First-principles data

We ran transition-state theory on ωB97M-V//r²SCAN+rVV10 on the reaction Ru(dmbd)(CO)3 → Ru(dmbd)(CO)2* + CO (Ru(dmbd)(CO)3 = tricarbonyl(2,3-dimethylbutadiene)ruthenium) on β-Si3N4(0001) surface terminated with 6.0 Si-H and 6.0 NH groups per nm² (A = 1.50 nm², P = 10 Pa) (remark: r2SCAN+rVV10 missed its lab check on sticking probabilities) and found that its log10 of the site-normalized net reaction rate in s⁻¹ at 150 °C, with competing channels neglected is -19.4, its log10 of the site-normalized net reaction rate in s⁻¹ at 250 °C, with competing channels neglected is -15.7, its log10 of the site-normalized net reaction rate in s⁻¹ at 350 °C, with competing channels neglected is -13.2 and its log10 of the site-normalized net reaction rate in s⁻¹ at 450 °C, with competing channels neglected is -11.3.
When the reaction Ru(EtCp)* + H2 → RuH(EtCp)* + H* (with that H on an atom that held the fragment) on amorphous Al2O3 with 7.2 OH per nm² after the reaction O-H* + Ru(EtCp)(dmpd) → O-Ru(EtCp)* + Hdmpd (A = 1.11 nm², P = 10 Pa) is calculated with transition-state theory on optB88-vdW//r²SCAN+rVV10 (remark: not checked against measurements; a bond of the adsorbed molecule is much longer than in the gas; one patch of a glass that a learned potential made; the product can fall back, so it assumes a further step that takes 1 s; the slab has a lower form), the log10 of the site-normalized net reaction rate in s⁻¹ at 150 °C, with competing channels neglected is -15.6, the log10 of the site-normalized net reaction rate in s⁻¹ at 250 °C, with competing channels neglected is -14.7, the log10 of the site-normalized net reaction rate in s⁻¹ at 350 °C, with competing channels neglected is -14.0 and the log10 of the site-normalized net reaction rate in s⁻¹ at 450 °C, with competing channels neglected is -13.6.
When the reaction [C8H17O3P]H* + HfCp(NMe2)3 → [C8H17O3P]Hf(C5H5)(NMe2)2* + HNMe2 (HfCp(NMe2)3 = (cyclopentadienyl)tris(dimethylamido)hafnium) at a full inhibitor layer of octylphosphonic acid (bound by OctPO3H2 + OH* → PC8H18O3* + H2O; 4.1 per nm²), less one molecule per cell, on a-SiO2 with an OH site density of 4.1 sites/nm² (1.45 nm² surface unit cell) is calculated with HSE06-D3(BJ)//r²SCAN+rVV10 (remark: not checked against measurements; one patch of a glass that a learned potential made; the reference layer relaxed to a lower form; the slab has a lower form), the reaction energy including product desorption, relative to the separated reactants is -0.73 eV.
When tricarbonyl(trimethylenemethane)ruthenium adsorbed on a full inhibitor layer of butylphosphonic acid (bound by BuPO3H2 → PC4H10O3* + H*; 2.8 per nm²), less one molecule per cell, on wurtzite CoO(0001) with 5.7 bridging OH per nm² (a model of cobalt's native oxide) (1.40 nm² cell) is calculated with transition-state theory on optB88-vdW//r²SCAN+rVV10 (remark: not checked against measurements; this method nearly closes the oxide's gap; with estimated vibrations), the Ea(molecular desorption, 250 °C) in the Arrhenius rate law is 1.09 eV, the base-10 logarithm of the rate constant for desorption of the intact molecule in s⁻¹ at 150 °C is 4.6, the base-10 logarithm of the rate constant for desorption of the intact molecule in s⁻¹ at 250 °C is 7.1 and the base-10 logarithm of the rate constant for desorption of the intact molecule in s⁻¹ at 350 °C is 8.7.
We ran transition-state theory on ωB97M-V//r²SCAN+rVV10 on the reaction [C4H4N]* + Hf(NMe2)4 → NMe2* + [C4H4N]Hf(NMe2)3 (Hf(NMe2)4 = tetrakis(dimethylamido)hafnium) at a full inhibitor layer of pyrrole (bound by pyrrole + OH* → C4H4N* + H2O; 3.3 per nm²), less one molecule per cell, on amorphous HfO2 with 6.7 OH per nm² (1.19 nm² cell, gas at 10 Pa) (remark: not checked against measurements; from a constrained structure, not a true saddle; one patch of a glass that a learned potential made; the products lie above the transition state; with estimated vibrations) and found that its log k (base 10, k in s⁻¹) for the surface reaction from the adsorbed state at 250 °C is 2.6.
We ran transition-state theory on rev-vdW-DF2//r²SCAN+rVV10 on MoCl5 adsorbed on a full inhibitor layer of butanethiol (bound by BuSH + NH2* → C4H9S* + NH3; 3.4 per nm²) on (NH2 + H)/Si(100)-(2×1) (1 NH2 and 1 H per dimer, all NH2 on the same side of the row) (1.18 nm² surface unit cell) (remark: not checked against measurements; with estimated vibrations) and found that its Ea(molecular desorption, 400 °C) in the Arrhenius rate law is 0.48 eV, its base-10 logarithm of the rate constant for desorption of the intact molecule in s⁻¹ at 250 °C is 11.9 and its base-10 logarithm of the rate constant for desorption of the intact molecule in s⁻¹ at 400 °C is 13.0.
When the reaction MoCp2H2 → MoH(C5H5)2* + H* (MoCp2H2 = bis(cyclopentadienyl)dihydridomolybdenum) at a full inhibitor layer of aniline (bound by aniline → C6H6N* + ½ H2; 2.7 per nm²), less one molecule per cell, on W (110), bare (1.48 nm² surface unit cell) is calculated with rev-vdW-DF2//r²SCAN+rVV10 (remark: not checked against measurements; other bonds change too), the E(adsorbed products) − E(separated reactants) is -1.58 eV.
We ran transition-state theory on r²SCAN+rVV10 on the reaction Mo(NtBu)2(NMe2)2 → Mo(NtBu)2(NMe2)* + NMe2* (Mo(NtBu)2(NMe2)2 = bis(tert-butylimido)bis(dimethylamido)molybdenum) on Co (0001), bare (A = 1.47 nm², P = 10 Pa) (remark: this method missed its lab check on sticking probabilities; crowded by its periodic images; from a constrained structure, not a true saddle; with estimated vibrations) and found that its log10 of the site-normalized net reaction rate in s⁻¹ at 150 °C, with competing channels neglected is 4.2, its log10 of the site-normalized net reaction rate in s⁻¹ at 250 °C, with competing channels neglected is 4.1, its log10 of the site-normalized net reaction rate in s⁻¹ at 350 °C, with competing channels neglected is 4.1 and its log10 of the site-normalized net reaction rate in s⁻¹ at 450 °C, with competing channels neglected is 4.0.